When the reaction Ir(EtCp)(chd)* + H* → Ir(chd)* + EtCpH* on Ir(100) (EtCpH: 1-ethylcyclopentadiene, chd: 1,3-cyclohexadiene) is calculated with rev-vdW-DF2 (remark: this method puts whole depositions too far uphill; an adsorbed state has a lower form, perhaps behind a barrier), the ΔrE for separately adsorbed species is -3.43 eV.
We ran optB88-vdW//rev-vdW-DF2 on the reaction C2H4* → 2 CH2* on Rh(100) (remark: not checked against measurements) and found that its ΔrE for separately adsorbed species is 0.45 eV.